Simulation summary

We ran RPBE on Si diffusion along the Σ3 (112)[1-10] symmetric tilt grain boundary in fcc Al (remark: the same calculation in r2SCAN missed its lab check) and found that its activation energy including any defect formation (along [1-10]) is 0.65 eV, its activation energy including any defect formation (along [11-1]) is 0.99 eV, its activation energy in the easiest direction minus the bulk's is -0.46 eV and its activation energy in the easiest direction minus the bulk's, plus the segregation energy is -0.61 eV.